DFT results

According to Meep, on r2SCAN with the gap of HSE06, HfTiO₄ (C2/c, no. 15) has an efficiency of a flat lens's zone at 365 nm of 79 %.